Computed values

Within r²SCAN, an O atom (bonded to 4 In; 2.87 Å from the defect) at an O vacancy holding one H (charge +1; as H on metal; the missing O was bonded to 1 In and 2 Zn; nearest metals Zn at 1.8 Å, Zn at 1.9 Å, In at 2.0 Å, In at 3.2 Å and In at 3.7 Å) in amorphous oxide of In and Zn in the atomic ratio 5:1 (remark: not checked against measurements; a learned potential made the glass; without the cell's charged background, about 0.2 eV higher per unit of positive charge; with the core hole its sign may differ) is found to have an O 1s binding energy shift in the initial-state approximation, relative to the O mean in the pristine film of 0.13 eV and an initial-state O 1s core-level shift (CLS) from the same atom's binding energy in the pristine structure of 0.27 eV. Within r²SCAN, an O atom (bonded to 1 In and 3 Zn; 3.20 Å from the defect) at an O vacancy (charge 0; the missing O was bonded to 1 In and 3 Zn; nearest metals Zn at 1.6 Å, Zn at 2.1 Å, Zn at 2.3 Å, In at 2.6 Å and Zn at 3.3 Å) in amorphous oxide of In and Zn in the atomic ratio 1:5 (remark: not checked against measurements; a learned potential made the glass; with the core hole its sign may differ) is found to have an O 1s binding energy shift in the initial-state approximation, relative to the O mean in the pristine film of 0.07 eV and an initial-state O 1s core-level shift (CLS) from the same atom's binding energy in the pristine structure of 0.09 eV. Within r²SCAN, an O atom (bonded to 2 In and 1 Ga; 3.73 Å from the defect) at an O vacancy holding two H (charge 0; as two H on metals; the missing O was bonded to 3 Ga; nearest metals Ga at 1.6 Å, Ga at 2.1 Å, Ga at 2.4 Å, In at 3.3 Å and Ga at 3.4 Å) in amorphous oxide of In and Ga in the atomic ratio 1:1 (remark: not checked against measurements; a learned potential made the glass; includes a lasting rearrangement of the glass; with the core hole its sign may differ) is found to have an O 1s binding energy shift in the initial-state approximation, relative to the O mean in the pristine film of -0.32 eV and an initial-state O 1s core-level shift (CLS) from the same atom's binding energy in the pristine structure of 0.09 eV. An O atom (of a hydroxyl; neighbours Zn at 2.20 Å (which has 4 O), In at 2.24 Å (6 O), In at 2.26 Å (5 O); H at 0.968 Å; 0.97 Å from the defect) at interstitial H (charge -1; as a hydroxyl; nearest metals In at 2.6 Å, Zn at 2.6 Å, In at 2.7 Å, Ga at 2.8 Å and Ga at 3.0 Å) in a-In–Ga–Zn–O with cation ratio In:Ga:Zn = 3:2:1 was studied in r²SCAN (remark: not checked against measurements; a learned potential made the glass; it may ionize in a larger cell; metals trap two of the electrons, and in HSE06 such forms are almost never as stable as charge +1; without the cell's charged background, about 0.2 eV higher per unit of positive charge; with the core hole its sign may differ), where its O 1s binding energy shift in the initial-state approximation, relative to the O mean in the pristine film equals 0.82 eV and its initial-state O 1s core-level shift (CLS) from the same atom's binding energy in the pristine structure equals 0.90 eV. Within r²SCAN, an O atom (bonded to 1 In, 1 Ga and 1 Zn; to 3 In and 1 Ga without the defect; 3.30 Å from the defect) at interstitial H (charge -1; as a hydroxyl; nearest metals Ga at 2.4 Å, Ga at 2.4 Å, In at 3.0 Å, In at 3.0 Å and Zn at 3.3 Å) in a-In–Ga–Zn–O with cation ratio In:Ga:Zn = 3:1:1 (remark: not checked against measurements; a learned potential made the glass; metals trap two of the electrons, and in HSE06 such forms are almost never as stable as charge +1; includes a lasting rearrangement of the glass; without the cell's charged background, about 0.2 eV higher per unit of positive charge; with the core hole its sign may differ) is found to have an O 1s binding energy shift in the initial-state approximation, relative to the O mean in the pristine film of 0.47 eV and an initial-state O 1s core-level shift (CLS) from the same atom's binding energy in the pristine structure of 0.33 eV. Within r²SCAN, an O atom (bonded to 4 In; 2.61 Å from the defect) at interstitial H (charge +1; as a hydroxyl; nearest metals In at 2.5 Å, In at 2.6 Å, In at 2.7 Å, In at 2.8 Å and In at 3.0 Å) in In₂O₃ with an amorphous structure (remark: not checked against measurements; a learned potential made the glass; without the cell's charged background, about 0.2 eV higher per unit of positive charge; with the core hole its sign may differ) is found to have an O 1s binding energy shift in the initial-state approximation, relative to the O mean in the pristine film of 0.06 eV and an initial-state O 1s core-level shift (CLS) from the same atom's binding energy in the pristine structure of 0.11 eV. An O atom (bonded to 3 Zn; 3.12 Å from the defect) at interstitial H (charge -1; as a hydroxyl; nearest metals In at 2.5 Å, Zn at 2.5 Å, Zn at 2.6 Å, Zn at 2.6 Å and Zn at 2.7 Å) in amorphous In-Zn oxide (In:Zn = 1:3) was studied in r²SCAN (remark: not checked against measurements; a learned potential made the glass; it may ionize in a larger cell; metals trap two of the electrons, and in HSE06 such forms are almost never as stable as charge +1; includes a lasting rearrangement of the glass; without the cell's charged background, about 0.2 eV higher per unit of positive charge; with the core hole its sign may differ), where its O 1s binding energy shift in the initial-state approximation, relative to the O mean in the pristine film equals -0.30 eV and its initial-state O 1s core-level shift (CLS) from the same atom's binding energy in the pristine structure equals -0.17 eV. Within r²SCAN, an O atom (bonded to 3 In; 3.25 Å from the defect) at an O vacancy (charge +2; the missing O was bonded to 1 In and 3 Zn; nearest metals Zn at 1.8 Å, Zn at 2.0 Å, In at 2.7 Å, Zn at 2.7 Å and In at 3.3 Å) in amorphous In-Zn oxide (In:Zn = 2:1) (remark: not checked against measurements; a learned potential made the glass; without the cell's charged background, about 0.2 eV higher per unit of positive charge; with the core hole its sign may differ) is found to have an O 1s binding energy shift in the initial-state approximation, relative to the O mean in the pristine film of -0.69 eV and an initial-state O 1s core-level shift (CLS) from the same atom's binding energy in the pristine structure of 0.10 eV. Within r²SCAN, an O atom (bonded to 3 Ga and 1 Zn; to 2 Ga and 1 Zn without the defect; 3.73 Å from the defect) at interstitial H (charge -1; as a hydroxyl; nearest metals Ga at 2.4 Å, Zn at 2.5 Å, Zn at 2.6 Å, Zn at 2.6 Å and Ga at 2.7 Å) in amorphous oxide of Ga and Zn in the atomic ratio 2:1 (remark: not checked against measurements; a learned potential made the glass; metals trap two of the electrons; includes a lasting rearrangement of the glass; without the cell's charged background, about 0.2 eV higher per unit of positive charge; with the core hole its sign may differ) is found to have an O 1s binding energy shift in the initial-state approximation, relative to the O mean in the pristine film of 0.63 eV and an initial-state O 1s core-level shift (CLS) from the same atom's binding energy in the pristine structure of 0.75 eV. An O atom (bonded to 3 In and 1 Ga; 2.43 Å from the defect) at an O vacancy holding one H (charge -1; as H on metal; the missing O was bonded to 2 In and 1 Ga; nearest metals Ga at 1.5 Å, In at 2.0 Å, In at 2.6 Å, In at 3.2 Å and Ga at 3.2 Å) in amorphous In-Ga oxide (In:Ga = 2:1) was studied in r²SCAN (remark: not checked against measurements; a learned potential made the glass; it may ionize in a larger cell; metals trap two of the electrons, and in HSE06 such forms are almost never as stable as charge +1; without the cell's charged background, about 0.2 eV higher per unit of positive charge; with the core hole its sign may differ), where its O 1s binding energy shift in the initial-state approximation, relative to the O mean in the pristine film equals -0.22 eV and its initial-state O 1s core-level shift (CLS) from the same atom's binding energy in the pristine structure equals -0.23 eV. An O atom (bonded to 2 In and 1 Ga; 3.37 Å from the defect) at an O vacancy (charge +2; the missing O was bonded to 2 In and 1 Ga; nearest metals Ga at 2.1 Å, In at 2.3 Å, In at 3.2 Å, In at 3.2 Å and Zn at 4.0 Å) in amorphous InGaZnO4 of low density (4.75 g/cm³) was studied in r²SCAN (remark: not checked against measurements; a learned potential made the glass; includes a lasting rearrangement of the glass; without the cell's charged background, about 0.2 eV higher per unit of positive charge; with the core hole its sign may differ), where its O 1s binding energy shift in the initial-state approximation, relative to the O mean in the pristine film equals -0.20 eV and its initial-state O 1s core-level shift (CLS) from the same atom's binding energy in the pristine structure equals 0.36 eV. An O atom (bonded to 2 In and 1 Ga; 3.04 Å from the defect) at an O vacancy holding two H (charge +2; as one H on metal and a hydroxyl; the missing O was bonded to 2 In and 1 Ga; nearest metals Ga at 1.9 Å, In at 2.7 Å, Ga at 3.0 Å, Ga at 3.2 Å and In at 3.4 Å) in amorphous oxide of In and Ga in the atomic ratio 1:2 was studied in r²SCAN (remark: not checked against measurements; a learned potential made the glass; without the cell's charged background, about 0.2 eV higher per unit of positive charge; with the core hole its sign may differ), where its O 1s binding energy shift in the initial-state approximation, relative to the O mean in the pristine film equals 0.15 eV and its initial-state O 1s core-level shift (CLS) from the same atom's binding energy in the pristine structure equals 0.19 eV. Within r²SCAN, an O atom (bonded to 1 In, 1 Ga and 2 Zn; 2.81 Å from the defect) at an O vacancy (charge 0; the missing O was bonded to 2 In and 1 Zn; nearest metals Zn at 1.3 Å, In at 2.1 Å, In at 2.2 Å, Ga at 2.9 Å and Ga at 3.0 Å) in a-In–Ga–Zn–O with cation ratio In:Ga:Zn = 2:1:3 (remark: not checked against measurements; a learned potential made the glass; with the core hole its sign may differ) is found to have an O 1s binding energy shift in the initial-state approximation, relative to the O mean in the pristine film of 0.83 eV and an initial-state O 1s core-level shift (CLS) from the same atom's binding energy in the pristine structure of -0.01 eV. Within r²SCAN, an O atom (bonded to 1 Ga and 3 Zn; 2.69 Å from the defect) at interstitial H (charge -1; as a hydroxyl; nearest metals Ga at 2.5 Å, Zn at 2.5 Å, Zn at 2.6 Å, Ga at 2.7 Å and In at 2.9 Å) in amorphous In-Ga-Zn oxide (In:Ga:Zn = 1:3:2) (remark: not checked against measurements; a learned potential made the glass; metals trap two of the electrons, and in HSE06 such forms are almost never as stable as charge +1; includes a lasting rearrangement of the glass; without the cell's charged background, about 0.2 eV higher per unit of positive charge; with the core hole its sign may differ) is found to have an O 1s binding energy shift in the initial-state approximation, relative to the O mean in the pristine film of -0.67 eV and an initial-state O 1s core-level shift (CLS) from the same atom's binding energy in the pristine structure of -0.31 eV. An O atom (bonded to 2 In and 2 Zn; 3.44 Å from the defect) at an O vacancy (charge 0; the missing O was bonded to 4 Zn; nearest metals Zn at 1.4 Å, Zn at 1.6 Å, Zn at 1.7 Å, Zn at 2.3 Å and Zn at 3.1 Å) in amorphous In-Zn oxide (In:Zn = 1:2) was studied in r²SCAN (remark: not checked against measurements; a learned potential made the glass; with the core hole its sign may differ), where its O 1s binding energy shift in the initial-state approximation, relative to the O mean in the pristine film equals -0.11 eV and its initial-state O 1s core-level shift (CLS) from the same atom's binding energy in the pristine structure equals -0.08 eV. An O atom (bonded to 1 In, 1 Ga and 1 Zn; 3.92 Å from the defect) at an O vacancy holding two H (charge 0; as two H on metals; the missing O was bonded to 2 In, 1 Ga and 1 Zn; nearest metals Zn at 2.1 Å, In at 2.2 Å, Ga at 2.3 Å, In at 2.4 Å and In at 3.3 Å) in amorphous In-Ga-Zn oxide (In:Ga:Zn = 1:2:1) was studied in r²SCAN (remark: not checked against measurements; a learned potential made the glass; with the core hole its sign may differ), where its O 1s binding energy shift in the initial-state approximation, relative to the O mean in the pristine film equals -0.44 eV and its initial-state O 1s core-level shift (CLS) from the same atom's binding energy in the pristine structure equals 0.11 eV. Within r²SCAN, an O atom (neighbours In at 2.05 Å (which has 5 O), In at 2.08 Å (6 O), In at 2.13 Å (6 O)) in amorphous In-Ga-Zn oxide (In:Ga:Zn = 2:3:1) (defect-free, quenched sample 5) (remark: not checked against measurements; a learned potential made the glass) is found to have an O 1s binding energy shift in the initial-state approximation, relative to the O mean in the pristine film of -0.61 eV. Within r²SCAN, an O atom (bonded to 3 In and 1 Ga; 2.45 Å from the defect) at an O vacancy (charge +2; the missing O was bonded to 2 In and 2 Ga; nearest metals Ga at 2.0 Å, Ga at 2.1 Å, In at 2.6 Å, In at 2.7 Å and In at 3.6 Å) in amorphous oxide of In and Ga in the atomic ratio 3:1 (remark: not checked against measurements; a learned potential made the glass; without the cell's charged background, about 0.2 eV higher per unit of positive charge; with the core hole its sign may differ) is found to have an O 1s binding energy shift in the initial-state approximation, relative to the O mean in the pristine film of 0.37 eV and an initial-state O 1s core-level shift (CLS) from the same atom's binding energy in the pristine structure of 0.37 eV. Within r²SCAN, an O atom (bonded to 1 In and 2 Ga; 3.07 Å from the defect) at interstitial H (charge +1; as a hydroxyl; nearest metals Ga at 2.4 Å, Ga at 2.5 Å, Ga at 2.6 Å, Ga at 3.0 Å and Ga at 3.4 Å) in amorphous In-Ga oxide (In:Ga = 1:5) (remark: not checked against measurements; a learned potential made the glass; without the cell's charged background, about 0.2 eV higher per unit of positive charge; with the core hole its sign may differ) is found to have an O 1s binding energy shift in the initial-state approximation, relative to the O mean in the pristine film of -0.37 eV and an initial-state O 1s core-level shift (CLS) from the same atom's binding energy in the pristine structure of 0.03 eV. Within r²SCAN, an O atom (bonded to 3 Ga and 1 Zn; 2.63 Å from the defect) at interstitial H (charge +1; as a hydroxyl; nearest metals Ga at 2.3 Å, Zn at 2.3 Å, Ga at 2.6 Å, Ga at 2.7 Å and Ga at 2.8 Å) in amorphous Ga-Zn oxide (Ga:Zn = 5:1) (remark: not checked against measurements; a learned potential made the glass; includes a lasting rearrangement of the glass; without the cell's charged background, about 0.2 eV higher per unit of positive charge; with the core hole its sign may differ) is found to have an O 1s binding energy shift in the initial-state approximation, relative to the O mean in the pristine film of 0.24 eV and an initial-state O 1s core-level shift (CLS) from the same atom's binding energy in the pristine structure of -0.38 eV. An O atom (neighbours Ga at 1.88 Å (which has 4 O), Zn at 1.95 Å (4 O), Zn at 1.99 Å (4 O), Zn at 2.01 Å (5 O)) in amorphous oxide of Ga and Zn in the atomic ratio 1:5 (quenched sample no. 3, free of defects) was studied in r²SCAN (remark: not checked against measurements; a learned potential made the glass), where its O 1s binding energy shift in the initial-state approximation, relative to the O mean in the pristine film equals 0.06 eV. An O atom (bonded to 2 Ga and 2 Zn; 3.02 Å from the defect) at an O vacancy (charge +2; the missing O was bonded to 4 Zn; nearest metals Zn at 2.3 Å, Zn at 2.5 Å, Zn at 2.7 Å, Zn at 2.7 Å and Ga at 3.3 Å) in amorphous Ga-Zn oxide (Ga:Zn = 1:1) was studied in r²SCAN (remark: not checked against measurements; a learned potential made the glass; without the cell's charged background, about 0.2 eV higher per unit of positive charge; with the core hole its sign may differ), where its O 1s binding energy shift in the initial-state approximation, relative to the O mean in the pristine film equals -0.19 eV and its initial-state O 1s core-level shift (CLS) from the same atom's binding energy in the pristine structure equals -0.08 eV. An O atom (bonded to 1 In, 1 Ga and 2 Zn; 3.26 Å from the defect) at an O vacancy with one H 2.6 Å away (charge -1; as H on metal; the missing O was bonded to 2 In and 2 Zn; the metals nearest to the vacant site are Zn at 1.6 Å, In at 1.9 Å, In at 2.1 Å, Zn at 2.5 Å and Zn at 3.5 Å) in a-In–Ga–Zn–O with cation ratio In:Ga:Zn = 2:1:1 was studied in r²SCAN (remark: not checked against measurements; a learned potential made the glass; metals trap two of the electrons, and in HSE06 such forms are almost never as stable as charge +1; without the cell's charged background, about 0.2 eV higher per unit of positive charge; with the core hole its sign may differ), where its O 1s binding energy shift in the initial-state approximation, relative to the O mean in the pristine film equals 0.07 eV and its initial-state O 1s core-level shift (CLS) from the same atom's binding energy in the pristine structure equals 0.25 eV. An O atom (bonded to 1 Ga and 3 Zn; 2.73 Å from the defect) at interstitial H (charge -1; as H on metal; nearest metals Zn at 1.6 Å, Zn at 1.7 Å, Zn at 2.3 Å, Zn at 2.5 Å and Ga at 2.9 Å) in amorphous oxide of Ga and Zn in the atomic ratio 1:2 was studied in r²SCAN (remark: not checked against measurements; a learned potential made the glass; usually not the lowest form at this charge; without the cell's charged background, about 0.2 eV higher per unit of positive charge; with the core hole its sign may differ), where its O 1s binding energy shift in the initial-state approximation, relative to the O mean in the pristine film equals 0.31 eV and its initial-state O 1s core-level shift (CLS) from the same atom's binding energy in the pristine structure equals -0.08 eV.